Simulation summary

We ran the study of adsorption in HSE06+D4 (starting from r2SCAN's structures) on the (102) surface of HgBeTe2 in I-42d and found that its hydrogen adsorption energy E_ads at the HSE06-D4 level is 1.36 eV. When the Sr₂AgGe₂ (2 0 1̄) surface in C2/m is calculated with r2SCAN, the r2SCAN energy change on adsorption of NH₃ without dissociation is -0.75 eV. When the LaAlH₆ (112̄0) surface in R3̄m is calculated with r2SCAN, the surface energy γ is 0.5 J m⁻². We ran r2SCAN on CuP₂ (copper diphosphide) in P2₁/c (non-spin-polarized) and found that its E_form is -0.2 eV per atom. Measurements on CuP2 (P21/c) find a formation enthalpy of -0.419 eV/atom (298 K). We ran HSE06 on Li₂Nb₄O₁₁ in C2/c and found that its calculated energy gap is 4.1 eV. When the (101) surface of LaGaTe2 in P21/m is calculated with r2SCAN, the surface energy γ is 0.4 J m⁻². We ran r2SCAN on CuSi₂Sb₃ in Cc and found that its E_form is 0.1 eV per atom. We ran G0W0 with spin-orbit coupling on ordered Cd₀.₄Zn₀.₆S in C2 and found that its calculated energy gap is 3.0 eV. When the La₃Pd₄Al₇ (1 1 2) surface in C2/m is calculated with r2SCAN+rVV10, the surface energy γ is 1.3 J m⁻². We ran DD-r2SCANH with spin-orbit coupling on dolomite-type SrSn(BO₃)₂ and found that its calculated energy gap is 7.7 eV. We ran r2SCAN+rVV10 on Ag16In15NbTe24Se8 in P1 (remark: the magnetic order is undecided) and found that its largest local moment is 1.14 μB, its saturation magnetic polarisation J_s is 0.01 T and its E(lowest non-FM order) − E(FM) is 0.0 meV per magnetic atom. We ran r2SCAN+rVV10 on CdZn₂TeSe₂ in Cmc2₁ and found that its ECS flatness is 1.02, its relative area of the most exposed facet family in the Wulff construction is 24 %, its area-weighted mean surface energy from the Wulff construction is 0.488 J m⁻² and its formation energy ΔE_f for a 5 nm crystallite is -0.588 eV per atom. When interstitial Mg in Ca₃Ta₂O₈ in I4₁/a is calculated with r2SCAN, against HSE06's band edges, the depth ΔE of the deepest defect level from the closer of E_c and E_v is 1.24 eV. When NdSmTe₃ in Pnma is calculated with r2SCAN+rVV10, the incompressibility is 57 GPa. We ran r2SCAN on BaYAgSe3 in Cmcm and found that its theoretical density is 5.80 g/cm³, its E_hull (compound itself excluded from the hull) is -15 meV atom⁻¹ and its E_coh per atom is 4.58 eV per atom. We ran r2SCAN on TiPt2 in Immm and found that its net magnetic moment μ is 0.0 Bohr magnetons per atom. When melilite-type strontium zinc silicate is calculated with r2SCAN+rVV10, the Wulff shape elongation is 1, the ECS flatness is 1.29, the relative area of the most exposed facet family in the Wulff construction is 41 %, the area-weighted mean surface energy from the Wulff construction is 1.25 J m⁻², the formation energy ΔE_f for a 5 nm crystallite is -2.929 eV per atom and the particle sphericity from the Wulff construction is 0.95. When Ni₆CuAl in Fm3̄m is calculated with r2SCAN, the V/N is 11 Å³ per atom. We ran r2SCAN on the AgGe₃Te₄ (1 0 1̄) surface in Pm (remark: on the GeTe side of (10−1), next to Ge and Te) and found that its energy barrier for dissociating gaseous H₂ on the surface (r²SCAN) is 1.017 eV, its final-state energy for H₂ dissociation onto adjacent sites (r2SCAN) is 0.54 eV and its H₂ dissociation TS energy (r2SCAN) is 1.02 eV. When ZrBi in Cmcm is calculated with r2SCAN, the theoretical density is 9.82 g/cm³, the E_hull (compound itself excluded from the hull) is -50 meV atom⁻¹, the E_coh per atom is 4.45 eV per atom and the N(E_F) is 0.63 per eV per atom. We ran r2SCAN+rVV10 on Sr3CaS4 in Cmmm and found that its V/N is 26 Å³ per atom. When Ag4(SO4)Te in P213 is calculated with r2SCAN, the calculated energy gap is 1.3 eV. When Zr3InS in Cmcm is calculated with r2SCAN+rVV10, the incompressibility is 122 GPa. When Ba₈Sr₈Ca₇ZnMo₈O₄₈ in F4̄3m is calculated with r2SCAN, the V/N is 14 Å³ per atom.